Simulation summary

compound	symmetry	theory	result
Ru6SiP3	P2_1/m, No. 11	r²SCAN	worst-axis ρ0λ 23.6 ×10⁻¹⁶ Ω m²
MgMnV(PO4)2F2	P-1, No. 2	r²SCAN+U	elastic stiffness constant C44 76.1 GPa; elastic stiffness constant C55 69.0 GPa; elastic stiffness constant C66 38.8 GPa; elastic stiffness constant C14 3.0 GPa; elastic stiffness constant C15 33.7 GPa; elastic stiffness constant C16 3.3 GPa